Formula	Symmetry	Theory	Result
TlGeS2	Pnma	r²SCAN+rVV10	rms displacement along one axis at 0 K (Tl) 0.049 Å; rms displacement along one axis at 0 K (Ge) 0.045 Å; rms displacement along one axis at 0 K (S) 0.060 Å
Pb3Ga3SbSi2O14	P321	DFT (r2SCAN)	strongest infrared line 882 cm-1; strongest infrared line's intensity 2193 km/mol; total infrared intensity 16646 km/mol; highest polar longitudinal frequency 1006 cm-1